First-principles data

Crystal; Symmetry; Case; Functional; Result
rhombohedral barium dysprosium oxide Ba₃Dy₄O₉; #155; -; r²SCAN; bulk modulus 113 GPa
SnIrO4; P21/c; (11-1) surface; r²SCAN; surface energy 1.47 J/m2